Simulation summary

Formula; Symmetry; Case; Method; Remark; Result; lab value
ordered Cd0.8Hg0.2Se0.2Te0.8; I-4, no. 82; indium on the cadmium site, x_In = 8.33%; HSE06 hybrid DFT; -; "calculated largest eigenvalue gap in the neighborhood of the Fermi level 0.912 eV; calculated HOMO-LUMO energy gap ΔE_HL 0.000 eV"; -
VZrHfS6; R3, no. 146; two-dimensional structure, layer count 1; rVV10; -; work function Φ 6.1 eV; -
TiSe (110); Pnma, no. 62; 9.0 Å thick; r2SCAN+SOC; doubtful: it includes the strain energy of another functional's geometry; γ_surf 1.3 J m⁻²; -
Ag2CuSnSe4; I-4; Co substituting for Cu, 1 in 4; HSE06 hybrid DFT; -; "net magnetic moment of the simulation cell (spin only) 2.36 μB; largest atomic spin magnetic moment 2.526 μB"; -
WMnAl2O8; Cmmm, no. 65; -; r2SCAN+rVV10; -; largest atomic spin magnetic moment 2.581 μB; -
Zn3PBrI2; Pm, no. 6; germanium on the phosphorus site, substituted fraction x = 1/4; DFT-LDA; doubtful; ΔE_sub 2.1 eV; -
Ti2Pt2Se5Te3; P3m1; neutral Se vacancy (site 4 of 5), 36-atom cell, from the pure elements; PET-OMat-S (machine-learned potential); doubtful: it includes the strain energy of another functional's geometry; formation energy E_f 1.5 eV; -
HfSi2; C2/c; Nb substituting for Hf, 1 in 10; optPBE-vdW; -; N(E) within ~0.4 eV of E_F 0.300 states/eV per atom; -
orthorhombic ZrCaO3; Pnma, no. 62; silicon on the oxygen site (3-fold site), substituted fraction x = 1/24; DFT (PBEsol); doubtful: two programs disagree under PBEsol; largest atomic spin magnetic moment 0.721 μB; -
Sn4GaMg3; Pmmm, no. 47; neutral interstitial hydrogen atom, relative to the pure elements, supercell of 32 atoms; SCAN+rVV10; doubtful: it includes the strain energy of another functional's geometry; formation energy E_f 0.6 eV; -
CuRh5; C2/m, no. 12; -; r2SCAN meta-GGA; -; N(E) within ~0.2 eV of E_F 1.514 states/eV per atom; -
AgAu9Mg2; P4/mmm, no. 123; cadmium on the magnesium site, substituted fraction x = 1/4; HSE06 hybrid DFT; -; ΔE_sub 1.0 eV; -
IrWHf2O8; Cmmm, no. 65; neutral oxygen vacancy (next to 2 Hf and 1 Ir), supercell of 24 atoms; DFT (PBEsol); -; "net magnetic moment of the simulation cell (spin only) 0.000 μB; largest atomic spin magnetic moment 0.000 μB"; -
TaLa2LiO6 (11-20); R-3, no. 148; 8.5 Å thick; HISS+SOC; doubtful: the cells may differ in a second way, such as a distortion that only some of them made, so their differences needn't come from the stated change; calculated E_g (direct) 5.908 eV; -
In3Zn2 (101); P4/mbm, no. 127; 12.6 Å thick; HISS; -; calculated band gap 0.0 eV; -
ordered Ba0.5Sr0.5TiO3; P4mm, no. 99; -; HSE06 hybrid DFT; -; calculated band gap 3.2 eV; Ba0.5Sr0.5TiO3 (alloy, Pm-3m): optical gap = 3.05 eV (film, spin-coated at 5500 rpm on Si, annealed at 850 C, Tauc plot from reflectance)